Within SevenNet-0 (machine-learned potential), B20 RuGe in P213 (+1% uniaxial strain along [110], other dimensions held) is found to have a strain energy of 0.712 meV atom⁻¹ and a uniaxial stress (tension positive) of 1.663 GPa.
Pb2Cd2S3Te in Cm (+1.6% uniaxial strain along [010]) was studied in PET-MAD-S 1.6 (machine-learned potential) (remark: doubtful: the cells may differ in a second way, such as a distortion that only some of them made, so their differences needn't come from the stated change), where its strain energy equals 0.003 meV atom⁻¹ and its uniaxial stress (tension positive) equals 0.069 GPa.
Within DFT-r2SCAN, Au₂HgSiS₃Te in Cm, monoclinic ((001) biaxial strain, ε = +2.25%) is found to have a strain energy of 2.224 meV atom⁻¹ and a direction-averaged in-plane stress σip (positive for tension) of 0.568 GPa.
Mg₂CdHgZn₂Te₆ in P2, monoclinic ((001) biaxial strain, ε = +1.2%) was studied in PET-OMat-S (machine-learned potential), where its strain energy equals 2.034 meV atom⁻¹ and its direction-averaged in-plane stress σip (positive for tension) equals 0.905 GPa.
Hg₂Zn₃SSe₄ in R3m, rhombohedral (ε_biax = +3.6% in the (112̄0) plane, all other strains zero) was studied in DFT-PBEsol, where its strain energy equals 25.27 meV atom⁻¹ and its direction-averaged in-plane stress σip (positive for tension) equals 4.302 GPa.
Within DFT-r2SCAN, Mg2CdZnTe4 in Pmm2 (+1.12% shear strain between [010] and [100]) is found to have a strain energy of 0.122 meV atom⁻¹ and a σ_shear of 0.106 GPa.
Within PBEsol+D3(BJ), InAl₂N₃ in P3m1, trigonal (+1.5% axial strain in the [0001] direction) is found to have a strain energy of 2.835 meV atom⁻¹ and a uniaxial stress (tension positive) of 5.062 GPa.
Within optB86b-vdW, rhombohedral KNbO3 in R3m (+4.5% shear strain between [11-20] and [1-100]) is found to have a strain energy of 5.939 meV atom⁻¹ and a σ_shear of 3.227 GPa.
4H-Ge in P63/mmc (+3.6% biaxial strain in the (11-20) plane) was studied in GFN1-xTB (tight binding), where its strain energy equals 24.12 meV atom⁻¹ and its direction-averaged in-plane stress σip (positive for tension) equals 4.199 GPa.
Within PET-MAD-S 1.6 (machine-learned potential), CsAgSnCl₆ in P312, trigonal (applied [112̄0]–[11̄00] shear of +4.5%) is found to have a strain energy of 0.723 meV atom⁻¹ and a σ_shear of 0.145 GPa.
LaNiBi in F-43m (+1.2% shear strain between [001] and [110]) was studied in PET-OMat-S (machine-learned potential), where its strain energy equals 0.292 meV atom⁻¹ and its σ_shear equals 0.305 GPa.
K₃F₂Br in Immm, orthorhombic (+1.5% axial strain in the [100] direction) was studied in r2SCAN+rVV10, where its strain energy equals 0.379 meV atom⁻¹ and its uniaxial stress (tension positive) equals 0.328 GPa.
wurtzite zinc(II) oxide in P6₃mc, hexagonal (applied [11̄00]–[112̄0] shear of +1.5%) was studied in BLYP, where its strain energy equals 0.452 meV atom⁻¹ and its σ_shear equals 0.717 GPa.
Within DFT-r2SCAN, scheelite strontium tungstate (+1.6% axial strain in the [110] direction) is found to have a strain energy of 1.145 meV atom⁻¹ and a uniaxial stress (tension positive) of 1.543 GPa.
SnC in P42/mnm (+1% uniaxial strain along [001], other dimensions held) was studied in MACE-MPA-0 (machine-learned potential), where its strain energy equals 1.112 meV atom⁻¹ and its uniaxial stress (tension positive) equals 2.020 GPa.
manganese thiogallate in I4̄, tetragonal ((001) biaxial strain, ε = +3%) was studied in SevenNet-0 (machine-learned potential), where its strain energy equals 5.365 meV atom⁻¹ and its direction-averaged in-plane stress σip (positive for tension) equals 1.245 GPa.
Na₂CdSnS₄ in I4̄, tetragonal (applied [110]–[001] shear of +1.12%) was studied in DFT-PBEsol, where its strain energy equals 0.157 meV atom⁻¹ and its σ_shear equals 0.170 GPa.
Within DFT-PBEsol, CuInSSe in I2₁2₁2₁, orthorhombic (-1.5% axial strain in the [001] direction) is found to have a strain energy of 0.643 meV atom⁻¹ and a uniaxial stress (tension positive) of -0.610 GPa.
MgTlBiCl₆ in P312, trigonal ((112̄0) biaxial strain, ε = -1.2%) was studied in DFT-PBEsol, where its strain energy equals 0.547 meV atom⁻¹ and its direction-averaged in-plane stress σip (positive for tension) equals -0.241 GPa.
AlB₂N₃ in P4̄m2, tetragonal ((001) biaxial strain, ε = +1.5%) was studied in DFT-PBEsol, where its strain energy equals 5.990 meV atom⁻¹ and its direction-averaged in-plane stress σip (positive for tension) equals 8.901 GPa.
Within rVV10, 3R-MoS2 in R3m (-2% uniaxial strain along [1-100]) is found to have a strain energy of 4.682 meV atom⁻¹ and a uniaxial stress (tension positive) of -3.952 GPa.
Within DFT-r2SCAN, RbScTe₂ in R3̄m, rhombohedral (+1% axial strain in the [11̄00] direction) is found to have a strain energy of 0.500 meV atom⁻¹ and a uniaxial stress (tension positive) of 0.466 GPa.
Within vdW-DF-cx, cubic cadmium(II) sulfide in F4̄3m, cubic (-2% axial strain in the [001] direction) is found to have a strain energy of 0.764 meV atom⁻¹ and a uniaxial stress (tension positive) of -0.486 GPa.
Ga2Al2PAs3 in Fmm2 (-0.75% biaxial strain in the (001) plane) was studied in OFR2, where its strain energy equals 0.971 meV atom⁻¹ and its direction-averaged in-plane stress σip (positive for tension) equals -0.938 GPa.